Compound & Space group & Case & Functional & Remark & Hafnium-177 hyperfine interaction tensor eigenvalue closest to zero [MHz] & ¹⁷⁷Hf principal hyperfine coupling constant (middle by magnitude) [MHz] & Largest-magnitude principal value of the ¹⁷⁷Hf hyperfine tensor [MHz] \\
\hline
monoclinic HfO2 & P21/c & Tc on Hf's site, charge -1, spin 1, about C1 symmetry, nucleus: Hf with 7 O at 2.04 to 2.25 Å, 3.39 Å from the atom with the most spin & DFT-HSE06 & hardly checked against measurements for such a metal; the isotropic part lacks core polarization & 5.02 & 5.21 & 5.90 \\